DFT results

With r²SCAN+rVV10, we obtain for the reaction Ru(tmm)(CO)3 → Ru(tmm)(CO)2* + CO (Ru(tmm)(CO)3 = tricarbonyl(trimethylenemethane)ruthenium) at a full inhibitor layer of (dimethylamino)trimethylsilane (bound by SiMe3(NMe2) + H* → SiC3H9* + C2H7N; 2.5 per nm²) on α-cristobalite SiO2(101) with 4.9 single silanols per nm² (1.63 nm² cell) a length of the reacting Ru–O bond in the transition-state structure of 2.70 Å and a length of the reacting Ru–C bond in the transition-state structure of 2.63 Å.